Computed values

PBEsol run on Cs2Ba3Cu2Sb2S10 (P-1), Ge_Sb, 1 in 4 (remark: doubtful: the moment doesn't fit the electron count, so bands are partly filled on this k-mesh) finished: net spin magnetization integrated over the cell = 0.844 μB, max. atomic spin moment ms = 0.102 μB
HSE06 run on NaLiScSbS4 (P2/m) finished: atomic volume = 20.2 Å³ per atom
DD-RSH-CAM run on potassium astatide (KAt) (Fm-3m), H_i[0], 32-atom cell (remark: doubtful: differences from other cells or methods may come from unequal k-meshes, smearings or other settings) finished: max. atomic spin moment ms = 0.342 μB
r2SCAN+rVV10 run on SrCuCrS3 (P21/m) finished: max. atomic spin moment ms = 2.884 μB
LDA run on YPSe4 (P-1), freestanding sheet, 1 layer finished: direction-averaged hole mass mh (harmonic mean) = 1.061 m_0
PBEsol run on In3Se (11-20) surface (R-3m), 7.8 Å film (remark: doubtful) finished: density of states within about 0.2 eV of the Fermi energy = 0.380 states/eV per atom
HSE06 run on FePt5Zn4 (P4/mmm) (remark: doubtful: it includes the strain energy of another functional's geometry) finished: ΔEf = -0.68 eV/atom
r²SCAN run on TaHg3 (Pm-3m), Pb_Hg, 4.17% Pb finished: lattice parameter a = 4.316 Å, average of the 12 shortest interatomic distances from the doping site = 3.083 Å, relative change in volume per atom = 0.735 %
r²SCAN run on Ti2Ni (Fd-3m), Mo_Ti (6-fold site), 1 in 16 finished: lattice parameter a = 11.22 Å, average of the 6 shortest interatomic distances from the doping site = 2.518 Å, relative change in volume per atom = -0.530 %
PBEsol run on Mg3Pd2AuGa3 (P-62m), Mg_Pd[0], 27-atom cell, from the pure elements finished: formation energy E_f = 1.59 eV
mBEEF run on CV2 (P-3m1), Cd_V, 1 in 18 (remark: doubtful: it includes the strain energy of another functional's geometry) finished: substitution energy E_sub = 3.90 eV
r²SCAN run on Ba3Be3AsP2H3 (R3) finished: ΔEf = -0.82 eV/atom
r²SCAN run on In2GaAl4P7 (Imm2), Pb_In, 1 in 4 (remark: doubtful) finished: net spin magnetization integrated over the cell = 0.333 μB, max. atomic spin moment ms = 0.049 μB
r²SCAN run on TaCrB4 (P6/mmm) finished: density of states within about 0.4 eV of the Fermi energy = 0.237 states/eV per atom, spin polarization near the Fermi level = 30.35 %, max. atomic spin moment ms = 2.530 μB
PBEsol run on Pb5CdS3Se3 (Pmm2), Va_Pb[0] (site 4 of 5), 24-atom cell finished: calculated widest gap in the density of states around EF = 0.603 eV, calculated E_gap (HOMO-LUMO) = 0.000 eV
r²SCAN run on YCoSn (Pnma) finished: calculated band gap = 0.00 eV